Simulation summary

hybrid DFT (HSE06) predicts that a Ge–Cl defect pair (GeAl–ClO) in α-aluminum(III) oxide (+1 charge state, S = 1/2, symmetry close to C1) (remark: this charge is never the stable one) has a sum of Al atomic spin populations of 0.02 electrons, a sum of Cl atomic spin populations of 0.07 electrons, a sum of Ge atomic spin populations of 0.39 electrons and a sum of O atomic spin populations of 0.53 electrons.